First-principles data

Q: What does OFR2 give for Ta2V2CrRh (space group No. 6)?
A: The DOS near EF (about ±0.4 eV) is 0.767 states/eV per atom.

Task: estimate the r2SCAN-L result for a Zn-on-In substitution (Zn_In) in PdAu2In (space group No. 119) (1 in every 8 substituted).
Answer: DOS near EF (about ±0.4 eV) 0.339 states/eV per atom

Q: What does GGA-PBEsol give for a neutral Al vacancy (V_Al) (4-fold site) in Y2AgZn4Al3 (space group No. 115) (30-atom supercell)?
A: The DOS near EF (about ±0.4 eV) is 0.462 states/eV per atom.

Task: estimate the GGA-PBEsol result for a Zn-on-Al substitution (Zn_Al) (site 1 of 3) in WAl5 (space group No. 182) (1 in every 40 substituted).
Answer: DOS near EF (about ±0.4 eV) 0.186 states/eV per atom

Task: estimate the GGA-PBEsol result for a neutral La interstitial (La_i) in La2AgBi (space group No. 123) (32-atom supercell).
Answer: DOS near EF (about ±0.4 eV) 0.907 states/eV per atom

Task: estimate the rev-vdW-DF2 result for WMo2Ge3Si3 (space group Cm).
Answer: DOS near EF (about ±0.4 eV) 0.182 states/eV per atom

Task: estimate the rev-vdW-DF2 result for the neutral C interstitial (C_i) in MgLaPt (space group No. 157) (27-atom supercell).
Answer: DOS near EF (about ±0.4 eV) 0.634 states/eV per atom

Q: What does optPBE-vdW give for V2NiPt3Si6 (space group Fmm2)?
A: The DOS near EF (about ±0.4 eV) is 0.648 states/eV per atom, the spin polarization P close to the Fermi level is 39.73 % and the largest atomic spin magnetic moment is 0.676 Bohr magnetons.

Q: What does LDA give for a neutral Al vacancy (V_Al) in ZnAl (space group No. 129) (32-atom supercell) (remark: doubtful)?
A: The DOS near EF (about ±0.4 eV) is 0.357 states/eV per atom.

Task: estimate the HSE result for CaPdPtAu4 (space group No. 119).
Answer: DOS near EF (about ±0.4 eV) 0.284 states/eV per atom, GH 31.54 GPa, Young's modulus (Voigt–Reuss–Hill average) 87.32 GPa, highest Gamma-point phonon wavenumber of the calculated cell 198.9 cm^-1, νH 0.384 and speed of sound (longitudinal, polycrystalline) 3.418 km s⁻¹

Task: estimate the OFR2 result for Ta3NiS6 (space group No. 182).
Answer: DOS near EF (about ±0.4 eV) 0.432 states/eV per atom, spin polarization P close to the Fermi level 1.54 % and largest atomic spin magnetic moment 0.972 Bohr magnetons

Q: What does HSE give for Ni substituting for Ge in Hf2Ge (space group I4/mcm) (1 in 8)?
A: The DOS near EF (about ±0.4 eV) is 0.493 states/eV per atom.